Computed values

- Cr2AsPS8 in Cm: r²SCAN+rVV10 average nearest-neighbor distance around P (CN = 4) 2.060 Å, average nearest-neighbor distance around As (CN = 4) 2.180 Å
- B8As3P5 in Cm: HSE06 average nearest-neighbor distance around P (CN = 4) 1.968 Å, average nearest-neighbor distance around As (CN = 4) 2.048 Å
- Rb2Be8AsP5 in P2/m: GGA-PBEsol average nearest-neighbor distance around P (CN = 4) 2.184 Å, average nearest-neighbor distance around As (CN = 4) 2.347 Å
- Ag4Cu2AsPSe8 in C2: r²SCAN average nearest-neighbor distance around P (CN = 4) 2.257 Å, average nearest-neighbor distance around As (CN = 4) 2.384 Å
- Li2H8AsPC2O6 in P21: HSE06+D3 average nearest-neighbor distance around P (CN = 4) 1.595 Å, average nearest-neighbor distance around As (CN = 4) 1.746 Å
- Al6SbPAs4 in Cm: GGA-PBEsol average nearest-neighbor distance around P (CN = 4) 2.400 Å, average nearest-neighbor distance around Sb (CN = 4) 2.618 Å
- Mo4As5P in Cm: r²SCAN average nearest-neighbor distance around P (CN = 4) 2.398 Å, average nearest-neighbor distance around As (CN = 4) 2.503 Å
- InGa2AlP3N in Cm: r²SCAN average nearest-neighbor distance around P (CN = 4) 2.386 Å, average nearest-neighbor distance around N (CN = 4) 2.092 Å